First-principles data

r²SCAN run on AgZn2WO6 [P1, no. 1] finished: hole mass m_h at 6° off the b-axis = 2.0 m_0, hole effective mass m_h* at 12° to the [10−1] axis = 11 m_0, hole effective mass m_h* at 21° to the [101] axis = 22 m_0
r²SCAN run on CuP3O9 [Cc, no. 9] finished: hole effective mass at 17° from the a axis = 2.1 m_0, hole effective mass along the b axis = 5.3 m_0, hole effective mass at 17° from the c* axis = 6.9 m_0
r²SCAN+rVV10 run on AgAuF4 [Immm, no. 71] finished: hole effective mass along the b axis = 3.5 m_0, hole eff. mass (a direction) = 6.0 m_0
r²SCAN+U run on ilmenite NiTiO3 [R-3] finished: ab-plane hole mass = 7.2 m_0, effective hole mass along the crystallographic c axis = 32 m_0
r²SCAN run on CdZnO2 [R3m, no. 160] finished: ab-plane hole mass = 1.3 m_0, effective hole mass along the crystallographic c axis = 2.9 m_0
r²SCAN run on Y2O2Se [I4/mmm, no. 139] finished: ab-plane hole mass = 0.45 m_0, effective hole mass along the crystallographic c axis = 3.8 m_0
r²SCAN run on CaZrV2O8 [I-4m2, no. 119] finished: ab-plane hole mass = 3.8 m_0, effective hole mass along the crystallographic c axis = 7.7 m_0
r²SCAN+rVV10 run on C32H26O8 [P-1, no. 2] finished: hole effective mass along the b axis = 4.4 m_0, hole effective mass m_h* at 21° to the [10−1] axis = 34 m_0